Calculated properties

| compound | space group | theory | volume [Å³ per atom] |
|---|---|---|---|
| cubic intermetallic GdIn3 | Pm-3m | HSE06+D3 | 23.4 |
| monoclinic potassium yttrium fluoride K3YF6 | P21/c | revPBE+D3 | 19.5 |